Simulation summary

## YPd5Ga (P4/mmm), neutral Y vacancy, 28-atom cell
HSE results
DOS within ~0.4 eV of E_F: 0.299 states/eV per atom

## CaTaNi4Pd2 (P-4m2)
r²SCAN results
DOS within ~0.4 eV of E_F: 0.779 states/eV per atom
energy of mixing ΔE_mix (reference states: CaTaPd6 and CaTaNi6, both in space group P4/mmm): 32.02 meV per atom

## Mg4YAu5 (P4/mmm)
GGA-PBEsol results
DOS within ~0.4 eV of E_F: 0.381 states/eV per atom

## Ba3CaRu2O9 (P-3m1), Cu at the Ru position (CuRu), with 16.7% copper
r²SCAN results
remark: doubtful: the cells may be in different spin or electronic states, so their differences needn't come from the stated change
DOS within ~0.4 eV of E_F: 0.363 states/eV per atom

## Ti8GaC4 (I4/m), neutral O in an interstitial position (O_i), supercell size: 26 atoms
r²SCAN results
DOS within ~0.4 eV of E_F: 0.498 states/eV per atom

## ordered Ta0.5Nb0.5W3 (Pmmm)
HSE12s results
DOS within ~0.4 eV of E_F: 0.352 states/eV per atom

## Ba6IrPtAu2 (R3)
LDA results
DOS within ~0.4 eV of E_F: 0.662 states/eV per atom

## VRh (P4/mmm), Mn substituting for V, 1 in 16
r²SCAN results
DOS within ~0.4 eV of E_F: 0.946 states/eV per atom

## Au6Ag5In (Immm)
HSEsol results
DOS within ~0.4 eV of E_F: 0.237 states/eV per atom

## Cu4TeSeS2 (P1)
GGA-PBEsol results
DOS within ~0.4 eV of E_F: 0.248 states/eV per atom
energy of mixing ΔE_mix (reference states: Cu2TeS and Cu2SeS, both in space group Cmc21): 0.048 meV per atom

## GeSi3C3Sn (P1)
HSE results
DOS within ~0.4 eV of E_F: 0.096 states/eV per atom

## MoSiC2 (R3m)
TM results
DOS within ~0.4 eV of E_F: 0.398 states/eV per atom

## Hg4Po3Te (Pm-3m)
OFR2 results
DOS within ~0.4 eV of E_F: 0.539 states/eV per atom
energy of mixing ΔE_mix (reference states: HgPo and HgTe, both in space group Fm-3m): 3.930 meV per atom

## Mo4NiCuAl10 (Pmmm), neutral Mo-site vacancy (VMo) (site 1 of 3), supercell size: 32 atoms
GGA-PBEsol results
DOS within ~0.4 eV of E_F: 0.410 states/eV per atom

## Ta3Ni2 (I4/mmm)
r2SCAN+SOC results
DOS within ~0.4 eV of E_F: 0.740 states/eV per atom

## Sc2TiPt9 (P4/mmm), neutral Sc-site vacancy (VSc), supercell size: 24 atoms
LDA results
DOS within ~0.4 eV of E_F: 0.703 states/eV per atom